Compound, Symmetry, Case, Theory, Remark, Result
MnFe2, Fmmm, +0.8% biaxial strain in the (001) plane, LDA (VWN), -, density of electronic states g(E) within roughly 0.2 eV on either side of the Fermi level 1.288 states/eV per atom; mean Fermi speed 2.925 10⁵ m/s; spin polarization near the Fermi level 41.29 %; maximum atom-resolved spin moment 2.036 Bohr magnetons
SiH3F (silyl fluoride), "P21/c, no. 14", +2.25% [001]/[010] shear strain, r2SCAN+D3(BJ), doubtful, harmonic mean of the directional hole effective masses 2.354 mₑ
Ag2SiTe3, "Cm, no. 8", +6.75% [100]/[010] shear strain, PET-MAD-S 1.6 (machine-learned potential), -, strain energy 2.630 meV per atom; shear stress τ 0.409 GPa
Ta2NbMo3, R-3m, on the lattice of Hf2NbMo3, r2SCAN+rVV10, -, density of electronic states g(E) within roughly 0.2 eV on either side of the Fermi level 0.635 states/eV per atom